Calculated properties

- PdAu2Cu5 (P4/mmm): PBE length of lattice vector a 3.918 Å, c lattice constant 7.269 Å